Calculated properties

When Ba2LuPO6 (space group Fm-3m, cubic) (+1.6% biaxial strain in the (001) plane) is calculated with DFT (r2SCAN), the mass per unit volume is 7.439 g/cc, the average nearest-neighbor distance ⟨d_NN⟩ is 2.019 angstrom, the shortest Ba–X distance (X in the first shell) is 2.831 angstrom, the distance from Ba to its farthest first-shell neighbor is 2.869 angstrom and the strain along the (001) plane normal is -1.159 %. When AlPS2TeSe (space group P1, triclinic) (1 + 1 superlattice) is calculated with DFT (r2SCAN), the mass per unit volume is 3.368 g/cc, the average nearest-neighbor distance ⟨d_NN⟩ is 2.194 angstrom, the a-axis length is 5.842 angstrom, the b lattice parameter is 5.994 angstrom, the lattice parameter c is 6.039 angstrom and the average distance from Se to its 2 nearest neighbors is 2.324 angstrom. When MgHg3Se4 (space group I-42m) is calculated with DFT (r2SCAN), the mass per unit volume is 6.817 g/cc, the average nearest-neighbor distance ⟨d_NN⟩ is 2.615 angstrom, the a-axis length is 6.122 angstrom, the lattice parameter c is 12.24 angstrom and the average of the 4 shortest interatomic distances from the Mg site is 2.579 angstrom. We ran DFT (r2SCAN) on AuO (space group I41/a, tetragonal) and found that its mass per unit volume is 12.39 g/cc, its average nearest-neighbor distance ⟨d_NN⟩ is 2.026 angstrom, its a-axis length is 6.821 angstrom, its lattice parameter c is 9.818 angstrom and its average distance from the Au site to its first coordination shell is 2.030 angstrom.